First-principles data

monoclinic vanadium(II) bromide in C2/m, no. 12 | rev-vdW-DF2 (remark: open d shells are described poorly without a U) | nearest Br–V separation 2.617 angstrom